DFT results

[r²SCAN on HSE06 geometries] monoclinic HfO₂ [P2₁/c], native hafnium interstitial, charge +3, spin 1/2, about C1 symmetry, nucleus: Hf with 7 O at 2.02 to 2.38 Å and 1 Hf at 2.56 Å, part of the defect and with the most spin: site spin magnetisation (Voronoi-cell integration) = 0.347 electrons
[hybrid DFT (HSE06)] alpha-quartz SiO₂ [P3₂21], aluminum–fluorine complex (Al_Si–F_O), charge -1, spin 1/2, about C1 symmetry, nucleus: F with 1 Al at 1.76 Å, part of the defect, 2.08 Å from the atom with the most spin (remark: this charge is never the stable one): site spin magnetisation (Voronoi-cell integration) = 0.139 electrons, s-projected spin magnetization within the atom's PAW sphere = 0.010 electrons, local p-channel spin population (PAW-sphere projection) = 0.089 electrons
[PBEsol on HSE06 geometries] wurtzite AlN, interstitial carbon atom, charge +1, spin 1/2, about Cs symmetry, nucleus: Al with 4 N at 1.86 to 1.90 Å, 4.46 Å from the atom with the most spin, mean of 2 alike: site spin magnetisation (Voronoi-cell integration) = 0.003 electrons
[r²SCAN on HSE06 geometries] zinc-blende SiGe [F-43m], vacancy of Ge next to interstitial F, an ordered alloy, charge -1, spin 1, about Cs symmetry, nucleus: Si with 4 Ge at 2.40 to 2.42 Å, 2.42 Å from the atom with the most spin, mean of 2 alike, the higher in isotropic coupling's size of 2 such: site spin magnetisation (Voronoi-cell integration) = 0.053 electrons
[hybrid DFT (HSE06)] diamond cubic Si [Fd-3m], Au on Si's site, charge +1, spin 1, about Cs symmetry, nucleus: Si with 3 Si at 2.33 to 2.38 Å and 1 Au at 2.44 Å, 2.44 Å from the atom with the most spin, mean of 2 alike (remark: the ground state is unsure): site spin magnetisation (Voronoi-cell integration) = 0.230 electrons, s-projected spin magnetization within the atom's PAW sphere = 0.009 electrons, local p-channel spin population (PAW-sphere projection) = 0.085 electrons, integrated d spin density inside the atomic PAW sphere = 0.004 electrons
[DD-PBE0 on HSE06 geometries] β-Si₃N₄, titanium–vacancy complex (Ti_Si–V_N), charge -2, spin 1/2, on the N site with 3 Si at a mean 1.74 Å, about Cs symmetry, nucleus: Si with 4 N at 1.67 to 1.75 Å, 3.02 Å from the atom with the most spin: site spin magnetisation (Voronoi-cell integration) = 0.025 electrons
[r²SCAN on HSE06 geometries] zinc-blende GaAs [F-43m], arsenic vacancy, charge +2, spin 1/2, about C3v symmetry, nucleus: As with 4 Ga at 2.45 to 2.46 Å, 6.03 Å from the atom with the most spin, mean of 6 alike (remark: this charge is never the stable one): site spin magnetisation (Voronoi-cell integration) = 0.004 electrons
[PBEsol on HSE06 geometries] hexagonal La2O3 [P-3m1], interstitial O, charge -1, spin 1/2, about C2h symmetry, nucleus: La with 8 O at 2.39 to 2.83 Å, 2.69 Å from the atom with the most spin, mean of 2 alike (remark: this charge is never the stable one): site spin magnetisation (Voronoi-cell integration) = -0.002 electrons
[PBEsol on HSE06 geometries] wurtzite GaN [P63mc], vacancy of Ga next to interstitial H, charge -1, spin 1/2, about C1 symmetry, nucleus: Ga with 4 N at 1.92 to 1.95 Å, 1.94 Å from the atom with the most spin: site spin magnetisation (Voronoi-cell integration) = 0.001 electrons
[PBEsol on HSE06 geometries] HfSiO₄ [I4₁/amd], nitrogen–hydrogen complex (N_O–Hᵢ), charge +1, spin 1/2, about C1 symmetry, nucleus: Si with 3 O at 1.60 to 1.61 Å and 1 N at 1.75 Å, 1.75 Å from the atom with the most spin (remark: this charge is never the stable one): site spin magnetisation (Voronoi-cell integration) = -0.001 electrons
[r²SCAN on HSE06 geometries] diamond (C), substitutional copper, charge -2, spin 1/2, about Cs symmetry, nucleus: C with 3 C at 1.49 to 1.50 Å and 1 Cu at 1.79 Å, 1.79 Å from the atom with the most spin: site spin magnetisation (Voronoi-cell integration) = 0.283 electrons
[hybrid DFT (HSE06)] 4H-SiC, vacancy–vacancy complex (V_C–V_Si), 4H polytype, charge -3, spin 1/2, on the hexagonal site of C and the quasi-cubic site of Si, about Cs symmetry, nucleus: Si with 4 C at 1.87 to 1.89 Å, 3.03 Å from the atom with the most spin: site spin magnetisation (Voronoi-cell integration) = 0.018 electrons, s-projected spin magnetization within the atom's PAW sphere = 0.003 electrons, local p-channel spin population (PAW-sphere projection) = 0.004 electrons, integrated d spin density inside the atomic PAW sphere = 0.004 electrons
[r²SCAN on HSE06 geometries] m-ZrO₂, chlorine substitutional on oxygen, charge 0, spin 1/2, on the O site with 3 Zr at a mean 2.09 Å, about C1 symmetry, nucleus: Zr with 7 O at 2.06 to 2.28 Å, 3.12 Å from the atom with the most spin: site spin magnetisation (Voronoi-cell integration) = 0.167 electrons
[PBEsol on HSE06 geometries] tetragonal SrTiO₃ [I4/mcm], copper substitutional on titanium, charge -2, spin 1/2, about C1 symmetry, nucleus: Ti with 6 O at 1.80 to 2.06 Å, 3.86 Å from the atom with the most spin (remark: some of the distortion may be the host's own): site spin magnetisation (Voronoi-cell integration) = 0.005 electrons
[DD-PBE0 on HSE06 geometries] zinc-blende GaP [F-43m], vacancy–vacancy complex (V_Ga–V_P), charge -3, spin 1/2, about Cs symmetry, nucleus: P with 4 Ga at 2.35 to 2.41 Å, 2.41 Å from the atom with the most spin: site spin magnetisation (Voronoi-cell integration) = 0.059 electrons
[r²SCAN on HSE06 geometries] rutile TiO2 [P42/mnm], vacancy of O, charge 0, spin 1, about C1 symmetry, nucleus: Ti with 6 O at 1.98 to 2.05 Å, 5.45 Å from the atom with the most spin: site spin magnetisation (Voronoi-cell integration) = 0.498 electrons
[DD-PBE0 on HSE06 geometries] α-Al2O3 [R-3c], Zr on Al's site, charge -1, spin 1, about C3 symmetry, nucleus: Zr with 6 O at 2.12 to 2.23 Å, part of the defect and with the most spin: site spin magnetisation (Voronoi-cell integration) = 1.337 electrons
[hybrid DFT (HSE06)] Si₂N₂O [Cmc2₁], boron substitutional on silicon, charge +1, spin 1, about C1 symmetry, nucleus: Si with 1 O at 1.60 Å and 3 N at 1.70 to 1.82 Å, 1.82 Å from the atom with the most spin: site spin magnetisation (Voronoi-cell integration) = -0.004 electrons, s-projected spin magnetization within the atom's PAW sphere = -0.003 electrons, local p-channel spin population (PAW-sphere projection) = -0.008 electrons, integrated d spin density inside the atomic PAW sphere = 0.002 electrons